DFT results

When the rutile GeO2 (110) surface [P4_2/mnm] (12.5 Å slab) is calculated with r²SCAN (remark: doubtful: it includes the strain energy of another functional's geometry), the surface energy is 1.2 J/m².
We ran r²SCAN on the In2BP2As (100) surface [I-4m2] (5.7 Å slab) and found that its average DOS within approximately ±0.2 eV of the Fermi level is 0.163 states/eV per atom.
We ran GGA-PBEsol on the VGaSb (0001) surface [P3_112] (11.6 Å slab) and found that its surface energy is 1.2 J/m².
We ran TPSS on the ordered Mg0.75Zn0.25O (11-20) surface [P3m1] (4.8 Å slab) (remark: doubtful: it includes the strain energy of another functional's geometry) and found that its surface energy is 1.3 J/m².
When a neutral Cu vacancy (7-fold site) in Cu3Se2 [Cm] (supercell size: 30 atoms) is calculated with r²SCAN (remark: doubtful), the average DOS within approximately ±0.4 eV of the Fermi level is 0.603 states/eV per atom.
When As replacing Se in cubic Na3SbSe4 [I-43m] (1 out of 16) is calculated with GGA-PBE, the net spin magnetization integrated over the cell is 1 μ_B and the maximum local spin moment is 0.245 μ_B.
We ran GGA-PBE on the NiPb3P4 (100) surface [I-42m] (8.9 Å slab) and found that its average DOS within approximately ±0.2 eV of the Fermi level is 0.436 states/eV per atom.
When In replacing Sn in a sheet of SnSb2Te4 (1 out of 4) is calculated with r²SCAN (remark: doubtful: it includes the strain energy of another functional's geometry), the substitution energy is 0.1 eV.
We ran PET-OMAD-S+D3(BJ) (machine-learned potential) on neutral Ge on the Si site (6-fold site) in ordered Ge1.5Si1.5N4 [R-3m] (28-atom supercell, referenced to the pure elements) and found that its energy of formation is 2.6 eV.
In the lab, Zr (phase not stated) shows a work function of 4.1 eV (polycrystal, Richardson value with fitted prefactor, thermionic emission). We ran r²SCAN on the face-centered cubic Zr (111) surface (10.3 Å slab) and found that its E_vac − EF is 4.3 eV.
We ran revPBE on the (11-20) surface of MgSnAs2 [R3m] (6.4 Å film) and found that its E_vac − E_CBM is 4.8 eV.
We ran GGA-PBE on the ordered Mo0.75W0.25Si2 (010) surface [Immm] (3.9 Å slab) and found that its E_vac − EF is 4.5 eV.
We ran LDA on the Co3NiSi2 (010) surface [P2_1/m] (7.3 Å slab) and found that its average DOS within approximately ±0.2 eV of the Fermi level is 1.261 states/eV per atom.
When the h-WO3 (11-20) surface [P6/mmm] (8.7 Å slab) is calculated with GGA-PBE, the surface energy is 1.3 J/m².
We ran GGA-PBE on Pd replacing Li in Cu3Au-type Au3Li (25% Pd doping) and found that its average DOS within approximately ±0.4 eV of the Fermi level is 0.291 states/eV per atom.
We ran GGA-PBEsol on Sb substituting for Sn in SnCoO2 [R-3m] (1 in 7) and found that its substitution energy is 0.6 eV.
When the CuBiOTe (100) surface [P4/nmm] (8.0 Å slab) is calculated with GGA-PBEsol, the mean nearest-neighbor separation is 2.329 Å, the slab thickness between the outermost nuclei is 6.167 Å and the min. internuclear distance is 2.117 Å.
We ran PET-OMAD-S (machine-learned potential) on the ordered Sn0.5Ge0.5Te (11-20) surface [C2/m] (8.6 Å slab) and found that its surface energy is 0.3 J/m².
We ran PET-OMat-S+D3(BJ) (machine-learned potential) on Te replacing Se (site 1 of 5) in ordered Hf0.6Zr0.4Se2 [P-3m1] (1 out of 30) and found that its substitution energy is 0.8 eV.
We ran LDA on the (110) surface of PbSn4Se5 [I4/mmm] (12.0 Å film) and found that its surface energy is 0.2 J/m².
When a nanosheet of ordered Al0.75Ga0.25Se is calculated with PBE+D3(BJ), the directional harmonic mean hole mass ⟨1/mh*⟩⁻¹ is 2.916 m0.
When the (11-20) surface of MgCdS2 [R3m] (6.1 Å film) is calculated with HSE06@PBE, the calculated E_gap is 3.4 eV.
When ordered In0.6Ga0.4P0.2As0.8 [Cm] is calculated with GGA-PBEsol, the unit-cell edge length a is 7.202 Å, the lattice constant b is 4.158 Å and the unit cell dimension c is 17.17 Å.
When PdNiSi [Amm2] is calculated with r²SCAN, the calculated E_gap is 0.0 eV.